Simulation summary

hydrogen interstitial defect in amorphous In-Ga-Zn oxide of metal composition In:Ga:Zn = 3:2:1 / HISS (remark: a learned potential made the glass; the activation energy is too high, to judge by measurements) / σ$_{Em}$,LR over samples, from the deepest site, q = +1: 0.19 eV
vacant O site in amorphous In–Ga–Zn oxide (In:Ga:Zn = 1:1:2) / HSE06 hybrid DFT (remark: a learned potential made the glass; not checked against measurements) / σ$_{Em}$,LR over samples, from the deepest site, q = +2: 0.18 eV